Simulation summary

| crystal | case | method | d_min(Al–Ru), adsorbate Al to surface Ru [Å] | d_min(N–Ru), adsorbate N to surface Ru [Å] | d_min(C–Ru), adsorbate C to surface Ru [Å] | longest C-N bond length in the adsorbate [Å] | C-C bond length of the adsorbed species [Å] | aluminum–nitrogen bond length in the adsorbate [Å] |
|---|---|---|---|---|---|---|---|---|
| Al(Me-amd) adsorbed on Ru(10-11) | Me-amd: N,N'-dimethylacetamidinate | rev-vdW-DF2 | 2.47 | 2.11 | 2.13 | 1.48 | 1.51 | 1.91 |